Simulation summary

[DD-PBE0] hexachlorobenzene (C₆Cl₆), biaxial ε∥ = +0.5%, (100) plane: calculated band gap = 6.12 eV
[PET-OMat-S (machine-learned potential)] Co₄PtPd₂Ni₃ (P4mm): volume = 12.4 Å³ per atom
[MS0] In₃GaAl₂Sb₆ (C222): electron effective mass = 0.03 electron masses
[PBEsol] SmAuGe (Cmc2₁): magnetic moment = 0.00 μB per atom
[PET-MAD-S 1.6 (machine-learned potential)] Sn6Si3C (I-4m2), at 2 GPa: volume = 25.2 Å³ per atom
[r²SCAN] CdPd₅Zn₂ (I4/mmm): lattice constant a = 6.293 Å, lattice constant c = 6.107 Å, density = 10.65 g/cm³, mean distance to the nearest neighbour = 2.698 Å
[r²SCAN] U₂CoC₂ (I4/mmm): density of states within about 0.2 eV of the Fermi level = 1.238 states/eV per atom, elastic constant C11 = 248.6 GPa, elastic constant C12 = 197.0 GPa, elastic constant C13 = 96.16 GPa, elastic constant C33 = 317.3 GPa, elastic constant C44 = -3.05 GPa
[TASK] STe₂ (Fmm2) (remark: doubtful): density of states within about 0.4 eV of the Fermi level = 0.261 states/eV per atom